First-principles data

Q: What does LAK on r²SCAN geometries give for an O atom (bonded to 1 In, 1 Ga and 1 Zn at 1.82 to 2.09 Å) (the higher in coupling of 2 such) in amorphous InGaZnO4 of low density (5.24 g/cm³) (defect-free, quenched sample 5) (remark: such values missed their lab check; a learned potential made the glass; the sign means little, as η is near 1)?
A: The ¹⁷O C_Q is 5.08 MHz.